Computed values

GGA-PBEsol run on ordered Hf0.5Zr0.5IrW [Imm2, #44] (remark: doubtful: the cell and its end members may not have kept one structure) finished: ΔE_mix vs. F-43m HfZrW4 and F-43m HfZrIr4 = -63.91 meV/atom